The ligand transfer F* + AlCl(CH3)2 → Cl* + AlF(CH3)2, which hands Cl to a top Zn atom (originally bonded to 5 F) on ZnF2(110) (1.65 nm² cell) was studied in transition-state theory on rev-vdW-DF2//r²SCAN+rVV10 (remark: r2SCAN+rVV10 missed its lab check on barriers; a higher saddle may lie on the way; a lower path may exist; the products lie above the transition state), where its log10 of the rate constant (s⁻¹) from the adsorbed state at 150 °C equals 8.1, its log10 of the rate constant (s⁻¹) from the adsorbed state at 250 °C equals 8.8 and its log10 of the rate constant (s⁻¹) from the adsorbed state at 350 °C equals 9.4.

Within transition-state theory on RPBE//r²SCAN+rVV10, the reaction O-SiMe2(NMe2)* + H2O → O-SiMe2(OH)* + HNMe2 (co-reactant's ligand exchange; following O-H* + SiMe2(NMe2)2 → O-SiMe2(NMe2)* + HNMe2; the grafted Si is bonded to one O of the surface) on hydroxylated m-HfO2(-111), OH_t = 2.3 nm⁻² and OH_br = 2.3 nm⁻² (t = terminal, br = bridging) (surface supercell of 1.31 nm²) (remark: r2SCAN+rVV10 missed its lab check on barriers; a higher saddle may lie on the way; the barrier may be largely the molecule's release from another site) is found to have a log10 of the rate constant in s⁻¹ from the adsorbed state at 400 °C of 1.0.

The etch step (*Si)GeCl3 → *SiCl + GeCl2(g) (GeCl2 leaving) on Si(111):H (1 H per top Si) (in-plane cell area of 1.15 nm²) was studied in transition-state theory on r²SCAN+rVV10 (remark: this method missed its lab check on barriers), where its log10 rate constant for passage through the transition state (s⁻¹, T = 25 °C) equals -6.7, its log10 rate constant for passage through the transition state (s⁻¹, T = 250 °C) equals 1.8 and its log10 rate constant for passage through the transition state (s⁻¹, T = 600 °C) equals 6.4.

Within transition-state theory on rev-vdW-DF2//r²SCAN+rVV10, the reaction Hf(NMe2)3* → Hf(NMe2)2* + NMe2* (further dissociation; following Hf(NMe2)4 → Hf(NMe2)3* + NMe2*; the grafted Hf is bonded to three O of the surface) on adsorbate-free anatase TiO2(101) (surface supercell of 1.16 nm²) (remark: not checked against measurements) is found to have a log10 of the rate coefficient for crossing the barrier, in s⁻¹, at 100 °C of -18.5, a log10 of the rate coefficient for crossing the barrier, in s⁻¹, at 200 °C of -11.8, a log10 of the rate coefficient for crossing the barrier, in s⁻¹, at 300 °C of -7.5 and a log10 of the rate coefficient for crossing the barrier, in s⁻¹, at 400 °C of -4.5.

Within transition-state theory on ωB97M-V//r²SCAN+rVV10 with a CCSD(T) cluster correction, the reaction SiH2* → Si* + H2(g) (elimination from an adsorbed fragment; the group's H leaves with one of its own H atoms) bridging neighbouring atoms of two dimers in one row (Ge and Ge) on otherwise hydrogen-covered germanium (001)-(2×1) surface (surface supercell of 2.56 nm²) (remark: not checked against measurements) is found to have a log10 of the rate coefficient for crossing the barrier, in s⁻¹, at 300 °C of -4.5, a log10 of the rate coefficient for crossing the barrier, in s⁻¹, at 400 °C of -1.8 and a log10 of the rate coefficient for crossing the barrier, in s⁻¹, at 500 °C of 0.2.

Within transition-state theory on rev-vdW-DF2//r²SCAN+rVV10, the ligand transfer F* + AlCl(CH3)2 → Cl* + AlF(CH3)2, which hands Cl to the added Hf atom (originally bonded to 6 F) on HfF4(100) surface with one added formula unit of HfF4 (cell area 1.52 nm²) (remark: r2SCAN+rVV10 missed its lab check on barriers; a barrierless path may exist; a higher saddle may lie on the way; a lower path may exist; the products lie above the transition state) is found to have a log10 of the rate constant (s⁻¹) from the adsorbed state at 150 °C of 8.5, a log10 of the rate constant (s⁻¹) from the adsorbed state at 250 °C of 9.2 and a log10 of the rate constant (s⁻¹) from the adsorbed state at 350 °C of 9.8.

Within transition-state theory on HSE06-D3(BJ)//r²SCAN+rVV10, the reaction PH3(g) → PH2* + H* (dissociative adsorption) at the two atoms of one dimer (bare Ge and bare Ge) on clean Si0.75Ge0.25(001)-2×1, strained to the lattice of Si (−1.0%) (2.36 nm² cell) (remark: r2SCAN+rVV10 missed its lab check on barriers; one random arrangement of the alloy; the adsorbed state is at another site) is found to have a log10 of the rate constant in s⁻¹ from the adsorbed state at 400 °C of 3.8, a log10 of the rate constant in s⁻¹ from the adsorbed state at 600 °C of 5.8, a log10 of the rate constant in s⁻¹ from the adsorbed state at 800 °C of 7.0 and a log10 of the rate constant in s⁻¹ from the adsorbed state at 1000 °C of 7.9.

The reaction NH2* + aniline → NHPh* + NH3 (surface group's replacement) on (101) face of α-cristobalite (SiO2) bearing 4.9 NH2 per square nanometre (simulation cell of area 1.63 nm²) was studied in transition-state theory on HSE06-D3(BJ)//r²SCAN+rVV10 with a ωB97M-V cluster correction (remark: not checked against measurements; the surface is metastable, as it has a lower form), where its log10 of the rate constant (s⁻¹) for reaction from the adsorbed state at 100 °C equals -9.3, its log10 of the rate constant (s⁻¹) for reaction from the adsorbed state at 200 °C equals -4.7, its log10 of the rate constant (s⁻¹) for reaction from the adsorbed state at 300 °C equals -1.8 and its log10 of the rate constant (s⁻¹) for reaction from the adsorbed state at 400 °C equals 0.3.

Within transition-state theory on rev-vdW-DF2//r²SCAN+rVV10, the reaction SiH3* + H* → SiH2* + H2(g) (elimination from an adsorbed fragment; the group's H leaves with the other site's H, and its Si atom bonds to that site) at neighbouring atoms of two dimers in one row (Ge-SiH3 and Ge-H) on otherwise hydrogen-covered silicon (001)-(2×1) surface (surface supercell of 2.36 nm²) (remark: not checked against measurements) is found to have a log10 of the rate coefficient for crossing the barrier, in s⁻¹, at 400 °C of -2.3, a log10 of the rate coefficient for crossing the barrier, in s⁻¹, at 600 °C of 1.7, a log10 of the rate coefficient for crossing the barrier, in s⁻¹, at 800 °C of 4.2 and a log10 of the rate coefficient for crossing the barrier, in s⁻¹, at 1000 °C of 5.9.

Within transition-state theory on RPBE//r²SCAN+rVV10, the reaction O-H* + O-SiH3* → (O)2SiH2* + H2 (later ligand exchange; following O-H* + SiH3(NiPr2) → O-SiH3* + HNiPr2; the grafted Si is bonded to one O of the surface) on a-InGaZnO4 with 6.9 OH/nm² (surface supercell of 1.16 nm²) (remark: r2SCAN+rVV10 missed its lab check on barriers; a higher saddle may lie on the way; may be largely strain; one patch of a glass that a learned potential made) is found to have a log10 of the rate coefficient for crossing the barrier, in s⁻¹, at 100 °C of -6.4, a log10 of the rate coefficient for crossing the barrier, in s⁻¹, at 200 °C of -2.7, a log10 of the rate coefficient for crossing the barrier, in s⁻¹, at 300 °C of -0.3 and a log10 of the rate coefficient for crossing the barrier, in s⁻¹, at 400 °C of 1.4.

Within transition-state theory on RPBE//r²SCAN+rVV10, the reaction W(CO)5* → W(CO)4* + CO* (further dissociation; following W(CO)6 → W(CO)5* + CO*; the grafted W is bonded to four Mo of the surface) on bare Mo(110) surface (surface supercell of 1.12 nm²) (remark: not checked against measurements; the products lie above the transition state) is found to have a log10 of the rate coefficient in s⁻¹ for the barrier crossing out of an intermediate at 100 °C of 9.2, a log10 of the rate coefficient in s⁻¹ for the barrier crossing out of an intermediate at 200 °C of 10.0, a log10 of the rate coefficient in s⁻¹ for the barrier crossing out of an intermediate at 300 °C of 10.6 and a log10 of the rate coefficient in s⁻¹ for the barrier crossing out of an intermediate at 400 °C of 11.0.

Within transition-state theory on r²SCAN+rVV10, the reaction O-H* + AlCl3 → O-AlCl2* + HCl (first ligand exchange) on hydroxylated wz-ZnO(0001) with 5.6 bridging OH per nm² (surface supercell of 1.08 nm²) (remark: this method missed its lab check on barriers; the polar slab has an unscreened field) is found to have a log10 of the rate coefficient in s⁻¹ for the barrier crossing out of an intermediate at 100 °C of -15.1, a log10 of the rate coefficient in s⁻¹ for the barrier crossing out of an intermediate at 200 °C of -9.0, a log10 of the rate coefficient in s⁻¹ for the barrier crossing out of an intermediate at 300 °C of -5.0 and a log10 of the rate coefficient in s⁻¹ for the barrier crossing out of an intermediate at 400 °C of -2.1.

The reaction SiH3* + H* → SiH2* + H2(g) (elimination from an adsorbed fragment; the group's H leaves with the other site's H) at two neighbouring atoms of a step's edge (Si-SiH3 and Si-H) on bilayer-stepped 4H-SiC(000-1), otherwise H-saturated (surface supercell of 2.62 nm²) was studied in transition-state theory on r²SCAN+rVV10 (remark: not checked against measurements), where its log10 of the rate coefficient for crossing the barrier, in s⁻¹, at 1100 °C equals 2.7, its log10 of the rate coefficient for crossing the barrier, in s⁻¹, at 1350 °C equals 4.5 and its log10 of the rate coefficient for crossing the barrier, in s⁻¹, at 1600 °C equals 5.9.

The etch step (*N)2(*NH)SiF + HF(g) + NH3(g) → (*N)(*NH)SiF2 + *NH + NH3(g) (HF breaking the Si-N back bond (to *N), with NH3 as the proton's relay) on β-Si3N4(0001) slab capped with 6.0 OH/nm² and 6.0 NH/nm² (in-plane cell area of 1.50 nm²) was studied in transition-state theory on r²SCAN+rVV10 (remark: this method missed its lab check on barriers; the products lie above the transition state; the surface is metastable, as it has a lower form), where its log10 of the rate constant in s⁻¹ for reaction from the adsorbed state at 25 °C equals -5.1, its log10 of the rate constant in s⁻¹ for reaction from the adsorbed state at 250 °C equals 2.5 and its log10 of the rate constant in s⁻¹ for reaction from the adsorbed state at 600 °C equals 6.5.

Within transition-state theory on r²SCAN+rVV10, the etch step *Ni + *F → NiF(g) (the Ni is an adatom, and takes F from the terrace) on NiAl(110) with 1.1 F per nm² on its terrace (0.92 nm² cell) (remark: not checked against measurements; another form of the site takes a further ligand with no barrier; the products lie above the transition state) is found to have a log10 of the rate coefficient for barrier crossing in s⁻¹ at 25 °C of 11.3, a log10 of the rate coefficient for barrier crossing in s⁻¹ at 250 °C of 11.7 and a log10 of the rate coefficient for barrier crossing in s⁻¹ at 600 °C of 12.0.

Within transition-state theory on RPBE//r²SCAN+rVV10, the etch step *CuI + *I → CuI2(g) (the Cu is an adatom, and takes I from the terrace) on Cu(100) with 1.0 I/nm² on the terrace (cell area 1.01 nm²) (remark: not checked against measurements; a higher saddle may lie on the way; the products lie above the transition state) is found to have a log10 of the rate coefficient for barrier crossing in s⁻¹ at 25 °C of 10.2, a log10 of the rate coefficient for barrier crossing in s⁻¹ at 250 °C of 11.0 and a log10 of the rate coefficient for barrier crossing in s⁻¹ at 600 °C of 11.5.